Simulation summary

* a regular C-C bond near the interface of SiO2 on the polar faces of 4H-SiC (model 4), 1.1 Å into the 4H-SiC from interface 1, the Si face, (0001), of 4H-SiC against SiO2, total charge 0, reaction: C-C + HCl → C-Cl + H-C: r2SCAN+rVV10 (remark: one path at one site in one model; the end is hardly a minimum; not checked against measurements) energy of the final state relative to the neutral site alone and HCl in the gas 4.98 eV
* O vacancy near the interface of HfO2/SiO2 on the (001) surface of Si, 0.3 Å into the Si from interface 1, the upper (001) face of Si against SiO2, total charge 0, reaction: among the atoms of Si-Si + HCl, a step that breaks Si-Si, Hf-Cl and O-H and forms Si-H, Si-Cl and Si-H: HSE06 (remark: one path at one site in one model; an end point may not be fully relaxed; the path dips below its end; not checked against measurements) energy of the final state relative to the neutral site alone and HCl in the gas 0.29 eV